Computed values

With r²SCAN+U, we obtain for CoZn3O4 (space group Pmn2_1) (remark: without LO-TO splitting) a top zone-centre optical mode of 545 cm^-1.

With r2SCAN, we obtain for α-Hf2O9P2 a static dielectric constant of 9.